Simulation summary

We ran LAK on r²SCAN geometries on an O vacancy holding one H (charge 0; as H on metal; the missing O was bonded to 2 In and 1 Zn; nearest metals Zn at 1.7 Å, In at 2.3 Å, In at 2.4 Å, Ga at 3.2 Å and Ga at 3.7 Å) in reduced-density amorphous InGaZnO4 (ρ = 4.75 g cm⁻³) (remark: not checked against measurements; a learned potential made the glass; this form is never the stable one in HSE06) and found that its RMS field spread σB of the whole In, Ga and H EPR hyperfine pattern about its center of gravity is 494.9 mT, its rms EPR linewidth ΔB_rms (whole pattern, In, Ga and H hyperfine structure, top-contributing nucleus left out) is 32.0 mT and its fractional spin participation ratio in a supercell of approximately 170 atoms is 0.034.